DFT results

B3LYP-D4/C-PCM run on the second intermediate in the aqueous cleavage of the Si-O bond of Si(OH)2F-OSiH3 (a cluster model of SiO2) by acetic acid, 3 further explicit waters, etchant at 1 mol/L, associative path; at this point: adduct finished: Si(central)–O(leaving) bond length = 1.853 Å
r²SCAN run on Mo3Al [Pm-3n], off-center H on Mo's site finished: relaxation volume in a 216-site supercell = -2.5 Å^3, minimum interatomic distance between the defect atom and Mo = 1.89 Å, off-centre displacement of the H defect atom from its site = 1.42 Å, net atomic charge of the H defect atom from Bader analysis = -0.45 e
rev-vdW-DF2 run on BF2 on the (111) surface of rhodium finished: shortest interfacial B–Rh bond, adsorbate B to surface Rh = 2.04 Å, adsorbate F–B bond length = 1.34 Å
ωB97M-V/SMD//B3LYP-D4 run on the aqueous cleavage of the Ga-O bond of [Ga(OH)3-OSi(OH)3]⁻ (a cluster model of a silicate of Ga) by H3PO4, 3 further explicit waters, etchant at 1 mol/L, a path on which the metal first binds the new group (remark: this method missed its lab check; the metal has fewer neighbors than in many solids, so may react far more easily than its film; the metal may hold too few waters; ωB97M-V's barriers on metals are below measured ones; forms with a further bridge, which can be much lower, were left out) finished: ΔG‡(25 °C, largest rise from reactants or any earlier minimum) = 31.0 kJ mol⁻¹, log10 of the pseudo-first-order Eyring rate constant per bond in s⁻¹ at 25 °C and 1 mol/L etchant = 7.4
a collision-limit estimate on CCSD(T)//PBE0-D3(BJ) run on gas-phase reaction CdCl → Cd + Cl (remark: not checked against measurements) finished: upper limit of log10 k∞ (k∞ in s⁻¹) at 200 °C = -5.0, upper limit of log10 k∞ (k∞ in s⁻¹) at 300 °C = -1.7, upper limit of log10 k∞ (k∞ in s⁻¹) at 400 °C = 0.7
PBE0-D3(BJ)//ωB97X-D3(BJ) run on gas-phase dissociative electron attachment e⁻ + MoCpH → MoCp⁻ + H (remark: not checked against measurements; a ground state's spin is unsure) finished: thermodynamic threshold (T = 0 K) = 2.03 eV
r2SCAN-D4//PBE0-D3(BJ) run on gas-phase reaction InEtCl2 → InHCl2 + C2H4 (remark: not checked against measurements) finished: enthalpy of reaction at 298 K = 119.5 kJ mol⁻¹
r2SCAN on HSE06 geometries run on alpha-quartz SiO2 [P3221], Hf on Si's site next to interstitial O, charge -1, spin 1/2, about C1 symmetry, nucleus: Si with 5 O at 1.65 to 1.79 Å, 1.79 Å from the atom with the most spin finished: net unpaired spin inside the atomic Voronoi polyhedron = -0.012 electrons
r2SCAN+rVV10 run on wurtzite AlN(0001) film sandwiched between two Pt(111) electrodes under short-circuit boundary conditions, single-domain film of 10 cation layers, sharp interfaces, fcc Pt electrodes strained to the film lattice, layer 1 at the interface P points away from (remark: not checked against measurements; an electrode reconstructed) finished: out-of-plane polar displacement of cations relative to anions in cation layer 1 = 0.51 Å, out-of-plane polar displacement of cations relative to anions in cation layer 2 = 0.59 Å, out-of-plane polar displacement of cations relative to anions in cation layer 3 = 0.59 Å, out-of-plane polar displacement of cations relative to anions in cation layer 4 = 0.59 Å, out-of-plane polar displacement of cations relative to anions in cation layer 5 = 0.59 Å, out-of-plane polar displacement of cations relative to anions in cation layer 6 = 0.59 Å
RPBE//rev-vdW-DF2 run on *BHCl2 → *BHCl + *Cl over Mo(321) finished: activation energy from the adsorbed reactant = 0.06 eV, E_TS − E(gas-phase reactant) = -1.35 eV
rev-vdW-DF2 run on MoO2(NH3)* → MoO2* + NH3* on the Mo/N-terminated β-Mo2N(001) surface (remark: this method puts whole depositions too far uphill; the program warned about an electronic state) finished: ΔE_rxn (species adsorbed separately) = -0.14 eV
HSE06 ΔSCF on r2SCAN geometries run on monoclinic HfO2 [P21/c, #14], N_i-S_O, charge -3, on the O site with 3 Hf at 2.04 to 2.14 Å, atom: S with 3 Hf at 2.32 to 2.51 Å and 6 O at 2.66 to 2.95 Å, part of the defect (remark: such values missed their lab check, which had only other elements) finished: ΔE_B(S 2p) relative to S_O (q = 0) = -0.74 eV
r²SCAN run on carbon substituting for oxygen together with added fluorine near the amorphous HfO2/amorphous In2O3 interface, z = 6.4 Å into amorphous In2O3, with z = 0 at interface 1 (remark: one site in one model; includes a wider rearrangement of the stack; an unsure charge correction; not checked against measurements) finished: ΔE_pass relative to F2 molecules, E_F at mid-gap of a-In2O3 (negative = exothermic) = -0.47 eV, energy of reaction for passivation from HF with 1/2 H2 given off, Fermi energy at midgap of amorphous In2O3 (negative = exothermic) = 2.34 eV
scalar-relativistic r2SCAN run on pair of neutral Be and Mo atoms in vacuum, zero of energy at infinitely separated atoms, lowest electronic state obtained (remark: not checked against measurements) finished: two-body interaction energy at 0.1 Å separation = 11418.1 eV, two-body interaction energy at 0.125 Å separation = 7864.8 eV, two-body interaction energy at 0.15 Å separation = 5683.9 eV, two-body interaction energy at 0.2 Å separation = 3319.6 eV, two-body interaction energy at 0.25 Å separation = 2157.3 eV, two-body interaction energy at 0.3 Å separation = 1471.6 eV
r2SCAN with HSE06 band edges run on zincblende GaAs, point defect Hf_Ga, best-case growth conditions for incorporation, μ_Hf = -2.08 eV and μ_Ga = -0.68 eV with the elemental standard states as zero (remark: not checked against measurements) finished: formation energy at the VBM for charge state +1 = 1.33 eV, formation energy at the VBM for charge state 0 = 2.60 eV, formation energy at the VBM for charge state -1 = 4.37 eV, defect formation enthalpy with the Fermi energy at midgap = 2.01 eV
PBEsol ΔSCF on r2SCAN geometries run on orthorhombic Hf0.5Zr0.5O2 thin film between (111)-oriented TiN electrodes, with 5.6 additional oxygen atoms per square nanometer, Zr atom (bonded to 6 O at 2.10 to 2.41 Å and 1 C at 2.17 Å; bonded to the added C; 2.7 Å into the orthorhombic Hf0.5Zr0.5O2 from the electrode's outer plane that the polarization points away from) at C on O's site (1.4 Å outside the electrode's outer plane that the polarization points away from) in a stack (remark: atoms' shifts narrowly missed their lab check; one small model of the interface; the oxide has a head-to-head domain wall; a final state screened by an electron from the metal, up to 1 eV under the poorly screened one; the oxide's binding energies are probably too high) finished: Zr 3d chemical shift with respect to ZrF4 vapour (solid's binding energy from the Fermi level, vapour's from the vacuum level) = -9.52 eV
HSE06 on r2SCAN+rVV10 geometries run on Ce-alloyed polar Pca2₁ Hf0.5Zr0.5O2 with Ce on 6.25% of cation sites, +1% biaxially strained (001) film, disorder represented by a single Hf15Zr15Ce2O64 SQS, concerted polarization flip along the tetragonal pathway (remark: not checked against measurements; the tetragonal structure is no minimum here, so the path may pass by others) finished: polarisation switching barrier = 52.8 meV per formula unit
HSE06 on r2SCAN geometries run on amorphous In-Ga-Zn oxide (In:Ga:Zn = 1:1:4), O atom (bonded to 1 In and 3 Zn; 3.02 Å from the defect) at an O vacancy holding one H (charge +1; as H on metal; the missing O was bonded to 4 Zn; nearest metals Zn at 2.1 Å, Zn at 2.3 Å, Zn at 2.4 Å, Zn at 2.6 Å and Zn at 3.3 Å) (remark: such values missed their lab check; a learned potential made the glass; includes a lasting rearrangement of the glass) finished: ¹⁷O quadrupole coupling C_Q (eQV_zz/h) = 2.31 MHz
ωB97M-V/SMD//B3LYP-D4 run on Si(GeH3)3-GeH3 cluster model of SiGe in the second intermediate state of silicon–germanium bond scission by HF2⁻ in water, 3 further explicit waters, etchant at 1 mol/L, associative path; at this point: with the bond broken and a new group on the center finished: Wiberg bond order between the central Si and the leaving Ge = 0.06, net atomic charge of the silicon centre from intrinsic atomic orbitals = 0.62 e, IAO charge q(Ge) of the leaving atom = -0.31 e, Si-F Wiberg bond order (new bond) = 0.53
rev-vdW-DF2 run on Ni-terminated δ-Ni2Si(100) with Sn substituted for one Ni atom 4.4 Å below the surface, b < a < c setting finished: h_Sn above the clean-surface top atomic plane = -4.23 Å, Sn displacement from the ideal lattice site = 0.19 Å, distance from the tin atom to its nearest nickel neighbor = 2.55 Å, distance from the tin atom to its nearest silicon neighbor = 2.63 Å, Bader charge of the tin atom = 0.53 e, maximum atomic displacement d_max in the host = 0.55 Å
ωB97X-D3(BJ) run on gas-phase abstraction Ir(EtCp)(cod) + OH → Ir(cyclo[C(CHCH3)CHCHCHCH])(cod) + H2O, cod: 1,5-cyclooctadiene finished: internuclear separation of the reacting C–H bond in the first reactant = 1.10 Å, Mayer bond order of the reacting C-H bond in the first reactant = 0.93, Hirshfeld partial charge on the Ir atom of the first reactant = 0.19 e, first-reactant Hirshfeld net charge on the reacting C = -0.07 e
B3LYP-D4/C-PCM run on second transition state in the aqueous cleavage of the Ti-N bond of Ti(OH)3-NHTi(OH)3 (a cluster model of the oxidised surface of a nitride of Ti) by HF with H3O⁺, 3 further explicit waters, etchant at 1 mol/L, its parts already together, a path on which the metal first binds the new group; at this point: Ti-N breaks finished: Ti(central)–N(leaving) bond length = 3.024 Å, imaginary frequency (absolute value) = 67 cm⁻¹
scalar-relativistic LDA run on pair of neutral B and Ne atoms in vacuum, zero of energy at infinitely separated atoms, lowest electronic state obtained (remark: not checked against measurements) finished: two-body interaction energy at 2 Å separation = 0.168 eV, two-body interaction energy at 2.2 Å separation = 0.032 eV, two-body interaction energy at 2.4 Å separation = -0.026 eV, two-body interaction energy at 2.6 Å separation = -0.044 eV
ωB97M-V//ωB97X-D3(BJ) run on gaseous TiEtCl, name: chloro(ethyl)titanium (remark: a ground state's spin is unsure) finished: anion energy change on relaxation from the neutral geometry (with rearrangement) = -0.05 eV
optB88-vdW//rev-vdW-DF2 run on reaction Ir(C2H4)2(acac)* → Ir(C2H4)(acac)* + C2H4* on Ir(211) precovered with 4.4 Al per nm², 1.82 nm² cell, acac: acetylacetonate (remark: the same calculation in rev-vdW-DF2 missed its lab check on clean surfaces' barriers; DFT didn't follow the whole path) finished: E_TS − E(gas-phase reactant) = -2.98 eV
r2SCAN+rVV10 run on SiH2Cl2 on rutile TiO2(110) with a chlorinated surface of 2.6 terminal and 2.6 bridging Cl per nm², adsorbed as the whole molecule, 0.87 per square nanometre (remark: not checked against measurements; depends on the slab's thickness; at best metastable, as a reacted form is lower in r2SCAN+rVV10) finished: adsorption energy (negative if bound) = -0.72 eV
r2SCAN+rVV10 run on amorphous Al2O3 with 7.2 OH/nm², trimethylaluminium adsorbed on a full inhibitor layer of bis(dimethylamino)dimethylsilane (bound by SiMe2(NMe2)2 + H* → SiC4H12N* + C2H7N; 1.8 per nm²), slab cell with a surface area of 1.11 nm² (remark: one patch of a glass that a learned potential made; the slab has a lower form) finished: closest Al···O contact, Al of the molecule to O of the surface = 1.87 Å, precursor Al height relative to the top of the undisturbed layer (highest heavy atom) = -1.1 Å, total Bader charge of the adsorbed molecule = 0.03 e
transition-state theory on optB88-vdW//r2SCAN+rVV10 (no better than guessing on published processes) run on bare Si(100), with buckled dimers (p(2×2)) versus amorphous Si3N4 with 4.3 NH2 and 4.3 NH per nm², initial uptake of SiH4 with no inhibitor, precursor at 10 Pa (remark: r2SCAN+rVV10 missed its lab check on sticking probabilities; first steps on ideal surfaces, not a film's selectivity; one patch of a glass that a learned potential made; the limits are for a further step that takes 1 s or no time; the slab has a lower form; this approach missed its lab check on selectivity; uptake on Si3N4 may be too low) finished: log10(uptake rate on bare Si / uptake rate on Si3N4) at 600 °C (lower bound) = 6.6, upper limit on the base-10 logarithm of the ratio of precursor uptake rates on bare silicon versus Si3N4 at 600 °C = 7.7
PBE0-D3(BJ)//ωB97X-D3(BJ) run on gas-phase dissociative ionization e⁻ + WF5(OtBu) → WF5 + OtBu⁺ (rearranged) + 2 e⁻ (remark: not checked against measurements) finished: thermodynamic threshold (T = 0 K) = 9.93 eV
ωB97M-V//ωB97X-D3(BJ) run on gas-phase ion-pair dissociation e⁻ + BCl3(NH3) → BCl2(NH3)⁺ + Cl⁻ + e⁻ (remark: not checked against measurements) finished: thermodynamic threshold (T = 0 K) = 6.94 eV
r2SCAN+rVV10 run on Be-doped zincblende Al0.67Sc0.33N (6.25% cation substitution) with charge-compensating vacancies on 2.08% of the N sites, fully relaxed, single Al29Sc16Be3N47 SQS finished: crystal volume per cation-sublattice site = 22.90 Å^3
RPBE//rev-vdW-DF2 run on reaction SiHCl* → SiH* + Cl* on Si-terminated ZrSi2(021) (axes c < a < b) (remark: not checked against measurements) finished: ΔE_rxn (species adsorbed separately) = -0.58 eV